| Formula | Space group | Theory | Density of states within about 0.4 eV of the Fermi energy [states/eV per atom] |
|---|---|---|---|
| SnAgY2 | P4/mmm | HSE06 hybrid DFT | 0.610 |
| Ga3Pd2Sr | P6/mmm | HSE06 hybrid DFT | 0.429 |